Calculated properties

## NiCo2Si6 in I4/mmm, +2% biaxial strain in the (001) plane
PET-OMat-S (machine-learned potential) results
volume: 13.1 Å³ per atom

## ZrHfSr2O6 in P4/mmm
MACE-MPA-0 (machine-learned potential) results
volume: 14.5 Å³ per atom